Computed values

[MS1] N3 Nb2 Ta1 (P4/mmm, no. 123): cell volume per atom = 12.7 Å^3/atom
[PBEsol] Cd3Pt4Cu (I4/mmm): wavenumber of the lowest-lying optical phonon at the Brillouin zone centre (negative if imaginary) = 72.43 cm-1